compound & case & theory & remark & result \\
\hline
W-substituted orthorhombic Pca2_1 Hf₀.₅Zr₀.₅O₂ (W on 12.5% of cation sites) compensated by vacancies on 6.25% of cation sites & unstressed, one Zr₁₄Hf₁₂W₄O₆₄ SQS, uniform polarization inversion, SA-type oxygen displacement across the cation planes, Pbcm structure on the path & HSE06 on r2SCAN+rVV10 geometries & not checked against measurements; the polar phase is strongly distorted; the band's highest image may be no saddle & switching barrier Eb 231.4 meV per formula unit \\
Ga,Nb-codoped polar orthorhombic ZrO₂ (Pca2₁) with 3.12% Ga and 3.12% Nb on the cation sites & fully relaxed, one Zr₃₀GaNbO₆₄ SQS, uniform switching through the tetragonal P4_2/nmc structure & r2SCAN & not checked against measurements & switching barrier Eb 25.2 meV per formula unit; ΔE(reversed − initial), same dopant site occupancy 0.0 meV per formula unit; Ps = ΔP/2 along the c axis 48.8 μC cm⁻² \\
polar o-HfO₂ with 6.25% of the cations replaced by Te & unstressed, one Hf₃₀Te₂O₆₄ SQS, uniform polarization inversion, SA-type oxygen displacement across the cation planes, Pbcm structure on the path & HSE06 on r2SCAN+rVV10 geometries & not checked against measurements & switching barrier Eb 201.8 meV per formula unit \\
wurtzite AlN with B on 8.33% of the cation sites & (0001) film at 0% biaxial strain, one quasi-random Al44B4N48 cell, uniform polarization reversal through the layered hexagonal structure & HSE06 on r2SCAN+rVV10 geometries & not checked against measurements & switching barrier Eb 395.6 meV per formula unit \\
polar orthorhombic (Pca2_1) Hf₀.₅Zr₀.₅O₂, La on 6.25% of cation sites, Ge on 3.12% of cation sites, compensating O vacancies on 1.56% of O sites & unstressed, one Zr₁₅Hf₁₄La₂GeO₆₃ SQS, uniform polarization inversion, SA-type oxygen displacement across the cation planes, Pbcm structure on the path & LDA & not checked against measurements & switching barrier Eb 137.3 meV per formula unit; ΔE(reversed − initial), same dopant site occupancy 29.9 meV per formula unit; Ps = ΔP/2 along the c axis 69.4 μC cm⁻² \\
wurtzite-structure AlN containing 8.33 at.% zinc and 8.33 at.% silicon relative to total cations & (0001) film biaxially strained by -1%, one Al₄₀Zn₄Si₄N₄₈ SQS, P reversal in 48 f.u., lowest path found, path unconstrained & PBEsol & not checked against measurements & switching barrier Eb 91.1 meV per formula unit \\
wurtzite Ga0.75Sc0.25N with Lu on 12.5% of the cation sites & stress-free, one quasi-random Ga30Sc12Lu6N48 cell, lowest unconstrained path found for polarization reversal in 48 formula units & PBEsol & not checked against measurements & switching barrier Eb 67.8 meV per formula unit \\
polar orthorhombic (Pca2_1) ZrO₂, Al on 6.25% of cation sites, Ga on 6.25% of cation sites, compensating O vacancies on 3.12% of O sites & zero stress, single Zr₂₈Al₂Ga₂O₆₂ SQS, lowest-energy unconstrained switching path found, 32 f.u. reversed & PBEsol & not checked against measurements; the polar phase is strongly distorted; the saddle is unconfirmed & switching barrier Eb 54.6 meV per formula unit \\